DFT results

r2SCAN+rVV10 predicts that SrMgC2O6 (R-3, #148) has an elastic shear modulus of 39 GPa and an E of 103 GPa. r2SCAN+U gives Cu16In7BO32 (C2) an elastic shear modulus of 56 GPa and an E of 150 GPa. r2SCAN+rVV10 gives Ti2ZrGe (Cmcm, #63) an elastic shear modulus of 74 GPa and an E of 186 GPa. DFT-r2SCAN predicts that L10 GaTi has an elastic shear modulus of 81 GPa and an E of 201 GPa. DFT-r2SCAN predicts that Ba3Ga2O6 (P21/c) has an elastic shear modulus of 23 GPa and an E of 61 GPa. DFT-r2SCAN gives Cu4PtZr (F-43m, #216) an elastic shear modulus of 76 GPa and an E of 199 GPa. DFT-r2SCAN predicts that InAu2Mg3 (Pmc2_1, #26) has an elastic shear modulus of 22 GPa and an E of 59 GPa. r2SCAN+rVV10 gives In2CuNaTe4 (I-4, #82) an elastic shear modulus of 10 GPa and an E of 28 GPa. r2SCAN+rVV10 predicts that Al2Zn3Te6 (C2, #5) has an elastic shear modulus of 23 GPa and an E of 58 GPa. r2SCAN+rVV10 gives TiP-type ZrAs (P6_3/mmc, #194) an elastic shear modulus of 72 GPa and an E of 183 GPa. r2SCAN+rVV10 gives MgLi2SiSe4 (Pmn2_1, #31) an elastic shear modulus of 15 GPa and an E of 40 GPa. DFT-r2SCAN predicts that ordered Ge0.3125Si0.6875 (P1, #1) has an elastic shear modulus of 65 GPa and an E of 158 GPa. DFT-r2SCAN predicts that RhTiAs (Pnma, #62) has an elastic shear modulus of 82 GPa and an E of 216 GPa. DFT-r2SCAN predicts that Zn2Cs3F7 (I4/mmm, #139) has an elastic shear modulus of 20 GPa and an E of 53 GPa. DFT-PBEsol gives V3GeC (Cmcm) an elastic shear modulus of 107 GPa and an E of 276 GPa. r2SCAN+rVV10 gives La2LiSe3 (P-3m1, #164) an elastic shear modulus of 24 GPa and an E of 63 GPa. r2SCAN+rVV10 predicts that NiAs-type BiPt has an elastic shear modulus of 33 GPa and an E of 92 GPa. r2SCAN+rVV10 gives TaHfGe (I4/mmm, #139) an elastic shear modulus of 76 GPa and an E of 199 GPa. DFT-r2SCAN predicts that Rh3Sr2 (Cmce, #64) has an elastic shear modulus of 28 GPa and an E of 75 GPa. DFT-r2SCAN gives Cu5Pd5Ca2 (Pmmm, #47) an elastic shear modulus of 50 GPa and an E of 131 GPa. r2SCAN+U gives V2Ni2SrO8 (I4_1cd, #110) an elastic shear modulus of 52 GPa and an E of 132 GPa. In the lab, Ca5SiO12P2 (silicocarnotite, Pnma) shows a Young's modulus of 80 GPa (sintered bulk ceramic). DFT-r2SCAN gives Ca5SiO12P2 (P2_12_12_1, #19) an elastic shear modulus of 45 GPa and an E of 112 GPa. DFT-r2SCAN gives Ba3Fe2O6 (I4/mmm) an elastic shear modulus of 48 GPa and an E of 125 GPa. DFT-r2SCAN predicts that delafossite AgInO2 (R-3m) has an elastic shear modulus of 32 GPa and an E of 88 GPa.